{"formula": "C₁₆H₄Cl₄N₄", "sg": "P1̄", "case": "+1% biaxial strain in the (001) plane", "xc": "r2SCAN+rVV10", "electron effective mass [m_0]": 2.57}
{"formula": "zirconium germanate (ZrGeO₄)", "sg": "I4₁/a", "case": "-0.5% biaxial strain in the (001) plane", "xc": "TM", "electron effective mass [m_0]": 1.03}
{"formula": "Cd₅HgS₃Te₃", "sg": "Cm", "xc": "r2SCAN", "electron effective mass [m_0]": 0.09}
{"formula": "ordered GaSe₀.₂₅S₀.₇₅", "sg": "C2/m", "case": "C2/m order with 50% unlike pairs", "xc": "r2SCAN+D3(BJ)", "remark": "doubtful", "electron effective mass [m_0]": 0.33}
{"formula": "yttrium tantalate (YTaO₄)", "sg": "Cmc2₁", "case": "+3% uniaxial strain along [001], other dimensions held", "xc": "PBEsol", "electron effective mass [m_0]": 1.61}
{"formula": "SrPbW₂O₈", "sg": "I4̄", "xc": "r2SCAN", "remark": "doubtful: two programs disagree under PBEsol", "electron effective mass [m_0]": 1.46}
{"formula": "FePb₂TaO₆", "sg": "I4/m", "xc": "PBEsol", "remark": "not the ground state; doubtful: the gap is so narrow that the bands may be inverted", "electron effective mass [m_0]": 0.87}
{"formula": "Rb₄AgI₅", "sg": "Immm", "xc": "PBEsol", "electron effective mass [m_0]": 0.36}
{"formula": "ordered AgAl₀.₅Ga₀.₅O₂", "sg": "P2/m", "xc": "r2SCAN", "electron effective mass [m_0]": 0.42}
{"formula": "HgCN2", "sg": "P21/c", "case": "at 8 GPa", "xc": "r2SCAN+rVV10", "electron effective mass [m_0]": 0.52}
{"formula": "CaMgC₂N₄", "sg": "R3̄m", "xc": "HSE06", "electron effective mass [m_0]": 0.76}
{"formula": "indium vanadate-V", "case": "+1% biaxial strain in the (100) plane", "xc": "r2SCAN", "remark": "doubtful", "electron effective mass [m_0]": 2.74}